Simulation summary

compound; case; method; remark; E_seg vs. substitutional solute in bulk Rh (E_seg < 0: segregation favored) [eV]
Zn at the Σ5 (001) twist grain boundary in fcc Rh; substituting on the most open Rh site, one solute atom per 0.72 nm²; r²SCAN; this method missed its lab check; -0.21